Computed values

When tetragonal Th4N4Br3Cl (space group I4mm, tetragonal) is calculated with DFT-PBEsol, the electron band mass is 0.64 m₀.